Simulation summary

| compound | symmetry | case | theory | remark | density of electronic states g(E) within roughly 0.2 eV on either side of the Fermi level [states/eV per atom] |
|---|---|---|---|---|---|
| RhPtCu2(11-20) surface | R3m | film thickness 4.0 Å | SOGGA | - | 1.427 |
| Au3Ag2CuIn2(010) surface | Cm | film thickness 7.5 Å | r2SCAN | - | 0.280 |
| BaMgAg(100) surface | P4/nmm | film thickness 9.4 Å | HSE06 | doubtful | 0.497 |
| Hf2Ga5(100) surface | P4/mbm | film thickness 4.7 Å | LDA | - | 0.898 |